Q: What does r²SCAN give for Rh₃Sc₂Zr₂ (space group R-3m)?
A: The Sc 3d orbital occupancy per atom is 1.7, the centroid of the occupied Sc 3d PDOS (EF = 0) is -1.98 eV, the Zr 4d orbital occupancy per atom is 2.9, the centroid of the occupied Zr 4d PDOS (EF = 0) is -2.81 eV, the Rh 4d orbital occupancy per atom is 8.3 and the centroid of the occupied Rh 4d PDOS (EF = 0) is -3.16 eV.

Q: What does r²SCAN give for AlFe₄Zr (space group F-43m)?
A: The Zr 4d orbital occupancy per atom is 3.3, the centroid of the occupied Zr 4d PDOS (EF = 0) is -2.31 eV, the Fe 3d orbital occupancy per atom is 6.8, the centroid of the occupied Fe 3d PDOS (EF = 0) is -2.25 eV, the Al 3p orbital occupancy per atom is 2.5 and the centroid of the occupied Al 3p PDOS (EF = 0) is -3.33 eV.

Q: What does r²SCAN give for MgCu3Al9 (space group C2/m)?
A: The Cu 3d orbital occupancy per atom is 9.7, the centroid of the occupied Cu 3d PDOS (EF = 0) is -4.37 eV, the Al 3p orbital occupancy per atom is 2.3 and the centroid of the occupied Al 3p PDOS (EF = 0) is -4.50 eV.

Task: estimate the r2SCAN+U result for NiO₆TeZn₂ (space group C2/c).
Answer: Te 5p orbital occupancy per atom 1.2, occupied Te 5p band center relative to the valence band maximum -6.24 eV, O 2p orbital occupancy per atom 5.2 and occupied O 2p band center relative to the valence band maximum -3.38 eV

Q: What does r²SCAN give for B₃Ba₅BrO₉ (space group C222₁)?
A: The Ba 5p orbital occupancy per atom is 5.9, the occupied Ba 5p band center relative to the valence band maximum is -10.88 eV, the B 2p orbital occupancy per atom is 1.1, the occupied B 2p band center relative to the valence band maximum is -3.78 eV, the O 2p orbital occupancy per atom is 5.2 and the occupied O 2p band center relative to the valence band maximum is -2.24 eV.

Task: estimate the r2SCAN+U result for Ba2CaCoFe2F14 (space group C2/c).
Answer: F 2p orbital occupancy per atom 5.7 and occupied F 2p band center relative to the valence band maximum -3.72 eV

Task: estimate the r2SCAN+rVV10 result for Cs₂Po₃Si (space group C2/m).
Answer: Cs 5p orbital occupancy per atom 6.0, occupied Cs 5p band center relative to the valence band maximum -8.63 eV, Si 3p orbital occupancy per atom 2.5, occupied Si 3p band center relative to the valence band maximum -3.91 eV, Po 6p orbital occupancy per atom 4.6 and occupied Po 6p band center relative to the valence band maximum -1.41 eV

Task: estimate the r²SCAN result for Rh6AuGa5 (space group Cmmm).
Answer: Ga 4p orbital occupancy per atom 2.0 and centroid of the occupied Ga 4p PDOS (EF = 0) -4.45 eV

Task: estimate the r2SCAN+rVV10 result for Ag₂AsBa₂P (space group P-6m2).
Answer: As 4p orbital occupancy per atom 4.7, occupied As 4p band center relative to the valence band maximum -2.40 eV, P 3p orbital occupancy per atom 4.6 and occupied P 3p band center relative to the valence band maximum -2.44 eV

Q: What does r²SCAN give for AuN₂Sc₄Sn (space group P-6m2)?
A: The Sn 5p orbital occupancy per atom is 2.9, the centroid of the occupied Sn 5p PDOS (EF = 0) is -2.95 eV, the N 2p orbital occupancy per atom is 4.2 and the centroid of the occupied N 2p PDOS (EF = 0) is -4.19 eV.

Task: estimate the r2SCAN+rVV10 result for C₆H₈AgBF₄N₄ (space group P-1).
Answer: N 2p orbital occupancy per atom 3.4, occupied N 2p band center relative to the valence band maximum -5.89 eV, H 1s orbital occupancy per atom 0.6, occupied H 1s band center relative to the valence band maximum -7.48 eV, F 2p orbital occupancy per atom 5.6 and occupied F 2p band center relative to the valence band maximum -5.18 eV

Q: What does r²SCAN give for Ag₇Au₃In₂ (space group Cmmm)?
A: The Ag 4d orbital occupancy per atom is 9.8, the centroid of the occupied Ag 4d PDOS (EF = 0) is -4.86 eV, the Au 5d orbital occupancy per atom is 9.7, the centroid of the occupied Au 5d PDOS (EF = 0) is -4.49 eV, the In 5s orbital occupancy per atom is 1.5 and the centroid of the occupied In 5s PDOS (EF = 0) is -5.60 eV.

Task: estimate the r²SCAN result for LaPd₃Y (space group Cmcm).
Answer: Pd 4d orbital occupancy per atom 9.3 and centroid of the occupied Pd 4d PDOS (EF = 0) -3.13 eV

Q: What does r²SCAN give for Ba₃CaO₉Te₂ (space group P-3m1)?
A: The O 2p orbital occupancy per atom is 5.1 and the centroid of the occupied O 2p PDOS (EF = 0) is -4.38 eV.

Task: estimate the r2SCAN+U result for AuCuO₄Zn (space group Imma).
Answer: O 2p orbital occupancy per atom 5.1 and occupied O 2p band center relative to the valence band maximum -3.38 eV

Task: estimate the r2SCAN+rVV10 result for C₁₀H₁₁ClN₃O₄P (space group P-1).
Answer: C 2p orbital occupancy per atom 2.8, occupied C 2p band center relative to the valence band maximum -5.25 eV, H 1s orbital occupancy per atom 0.6, occupied H 1s band center relative to the valence band maximum -5.71 eV, P 3p orbital occupancy per atom 1.2 and occupied P 3p band center relative to the valence band maximum -6.47 eV

Q: What does r²SCAN give for Co₂GaPr (space group P2/m)?
A: The Pr 5d orbital occupancy per atom is 2.4, the centroid of the occupied Pr 5d PDOS (EF = 0) is -1.83 eV, the Co 3d orbital occupancy per atom is 7.8, the centroid of the occupied Co 3d PDOS (EF = 0) is -1.97 eV, the Ga 4s orbital occupancy per atom is 1.2 and the centroid of the occupied Ga 4s PDOS (EF = 0) is -7.04 eV.

Q: What does r²SCAN give for MgPtZn₂ (space group Pnma)?
A: The Pt 5d orbital occupancy per atom is 9.5, the centroid of the occupied Pt 5d PDOS (EF = 0) is -3.57 eV, the Zn 3d orbital occupancy per atom is 10 and the centroid of the occupied Zn 3d PDOS (EF = 0) is -7.31 eV.

Task: estimate the r²SCAN result for AlRhRuTa (space group F-43m).
Answer: Ta 5d orbital occupancy per atom 3.7, centroid of the occupied Ta 5d PDOS (EF = 0) -4.05 eV, Ru 4d orbital occupancy per atom 7.5, centroid of the occupied Ru 4d PDOS (EF = 0) -3.39 eV, Rh 4d orbital occupancy per atom 8.3 and centroid of the occupied Rh 4d PDOS (EF = 0) -4.03 eV

Task: estimate the r²SCAN result for Ag₂GaMgS₄ (space group I-4).
Answer: Ag 4d orbital occupancy per atom 9.7, centroid of the occupied Ag 4d PDOS (EF = 0) -3.16 eV, Ga 4s orbital occupancy per atom 0.9, centroid of the occupied Ga 4s PDOS (EF = 0) -8.03 eV, Ga 4p orbital occupancy per atom 1.7 and S 3p orbital occupancy per atom 4.9

Task: estimate the r²SCAN result for MnNi₂Si (space group P4/mmm).
Answer: Ni 3d orbital occupancy per atom 8.8, centroid of the occupied Ni 3d PDOS (EF = 0) -2.63 eV, Mn 3d orbital occupancy per atom 5.7, centroid of the occupied Mn 3d PDOS (EF = 0) -3.18 eV, Si 3p orbital occupancy per atom 3.2 and centroid of the occupied Si 3p PDOS (EF = 0) -4.93 eV

Task: estimate the r²SCAN result for CaMg₂Y (space group P4/mmm).
Answer: Y 4d orbital occupancy per atom 2.6 and centroid of the occupied Y 4d PDOS (EF = 0) -1.07 eV

Q: What does r²SCAN give for Ba₃FGaO₄ (space group I4/mcm)?
A: The O 2p orbital occupancy per atom is 5.3, the occupied O 2p band center relative to the valence band maximum is -1.15 eV, the F 2p orbital occupancy per atom is 5.8 and the occupied F 2p band center relative to the valence band maximum is -4.27 eV.

Q: What does r²SCAN give for Ge₂InSr₂ (space group P4/mbm)?
A: The Ge 4p orbital occupancy per atom is 3.4 and the centroid of the occupied Ge 4p PDOS (EF = 0) is -1.98 eV.

Q: What does r²SCAN give for Al₂BaMgSi (space group Imm2)?
A: The Ba 5p orbital occupancy per atom is 6.0, the centroid of the occupied Ba 5p PDOS (EF = 0) is -13.80 eV, the Al 3p orbital occupancy per atom is 2.6, the centroid of the occupied Al 3p PDOS (EF = 0) is -2.89 eV, the Si 3p orbital occupancy per atom is 3.6 and the centroid of the occupied Si 3p PDOS (EF = 0) is -2.82 eV.

Task: estimate the r²SCAN result for TiFe14Ga (space group Cmmm).
Answer: Ti 3d orbital occupancy per atom 3.0, centroid of the occupied Ti 3d PDOS (EF = 0) -2.18 eV, Fe 3d orbital occupancy per atom 6.8, centroid of the occupied Fe 3d PDOS (EF = 0) -2.34 eV, Ga 4s orbital occupancy per atom 1.3 and centroid of the occupied Ga 4s PDOS (EF = 0) -7.68 eV

Q: What does r2SCAN+rVV10 give for Pr₂(C₂O₄)₃·6H₂O (space group P2₁/c)?
A: The O 2p orbital occupancy per atom is 4.8 and the occupied O 2p band center relative to the valence band maximum is -3.22 eV.

Q: What does r²SCAN give for IrOsP₂Rb (space group I-4m2)?
A: The P 3p orbital occupancy per atom is 3.6 and the centroid of the occupied P 3p PDOS (EF = 0) is -4.45 eV.

Q: What does r²SCAN give for La₃Pt₆Zn₂ (space group Im-3m)?
A: The Zn 3d orbital occupancy per atom is 10 and the centroid of the occupied Zn 3d PDOS (EF = 0) is -7.44 eV.

Task: estimate the r²SCAN result for C₂HfTi₂ (space group R-3m).
Answer: Hf 5d orbital occupancy per atom 2.9, Ti 3d orbital occupancy per atom 2.7, centroid of the occupied Ti 3d PDOS (EF = 0) -2.00 eV, C 2p orbital occupancy per atom 3.4 and centroid of the occupied C 2p PDOS (EF = 0) -3.27 eV

Task: estimate the r²SCAN result for Mn₉W₂Zr (space group R-3m).
Answer: Zr 4d orbital occupancy per atom 3.3, centroid of the occupied Zr 4d PDOS (EF = 0) -2.21 eV, W 5d orbital occupancy per atom 5.1, centroid of the occupied W 5d PDOS (EF = 0) -2.43 eV, Mn 3d orbital occupancy per atom 5.7 and centroid of the occupied Mn 3d PDOS (EF = 0) -2.85 eV

Task: estimate the r²SCAN result for B2 FeRh (space group Pm-3m).
Answer: Fe 3d orbital occupancy per atom 6.4, centroid of the occupied Fe 3d PDOS (EF = 0) -4.07 eV, Rh 4d orbital occupancy per atom 8.4 and centroid of the occupied Rh 4d PDOS (EF = 0) -3.37 eV